Q: What does EAM (force field) give for TaMo3 in C2/m?
A: The volume is 16.1 Å³/atom.

Q: What does PET-OMat-S (machine-learned potential) give for RuCo3Cu4Au in Imm2?
A: The volume is 12.6 Å³/atom.

Task: estimate the DFT (r2SCAN) result for Zr5NbC5 in C2/m.
Answer: volume 13.8 Å³/atom

Task: estimate the DFT (r2SCAN) result for Ti2Pt6Cu3Ag in Cm.
Answer: volume 14.4 Å³/atom

Q: What does r2SCAN+D3(BJ) give for Y6S3Te5Se in Cm?
A: The volume is 30.5 Å³/atom.

Q: What does DFT-PBEsol give for Ba3STeSe in P2/m?
A: The volume is 36.4 Å³/atom.

Task: estimate the PET-MAD-S 1.6 (machine-learned potential) result for In2Ag12AlGa in I4/mmm.
Answer: volume 17.7 Å³/atom

Q: What does GFN1-xTB (tight binding) give for W3Se2S3Te in Cm (remark: doubtful: it relaxed to a cell whose proportions differ from the given one's by over 8%)?
A: The volume is 17.9 Å³/atom.